formula  space group  system  functional  osmium nuclear quadrupole coupling e²Qq [mm/s]  electric field gradient V_zz at Os [×10²¹ V/m²]  EFG asymmetry parameter η at the Os site
hexagonal Al3OsY10  No. 194  Mössbauer signal from 189Os nuclei  r2SCAN  21.99  30.9  0.00
hexagonal OsBaH9  No. 194  Mössbauer signal from 189Os nuclei  r2SCAN  -1.57  -2.20  0.00